Simulation summary

At the HSE06 level, the (100) surface plane of BaNi$_3$P$_2$ [#12] (13.2 Å thick film) shows a calculated band gap of 0.00 eV.

According to PBEsol, Cs$_2$MoOBr$_5$ [#107] has a calculated band gap of 0.45 eV.

According to HSE06, the (101) surface plane of Ta$_3$WMn$_2$ [#123] (11.7 Å thick film) has a calculated band gap of 0.00 eV.

According to HISS, the (101) surface of HfTi2Al4 [I4/mmm] (4.1 Å film) has a calculated band gap of 0.00 eV.

According to HLE17, the (10$\bar{1}$0) surface plane of SrMgAl$_4$ [#191] (12.0 Å thick film) has a calculated band gap of 0.00 eV.

At the HLE16 level, TeP2O6Cl2 [P-3] shows a calculated band gap of 3.97 eV.

At the sX-LDA level, the (100) surface plane of Ga$_5$PSb$_4$ [#44] (8.5 Å thick film) shows a calculated band gap of 1.08 eV.

According to TASK, an ultrathin sheet of TaS$_2$H [#160] (1L nanosheet) has a calculated band gap of 3.18 eV.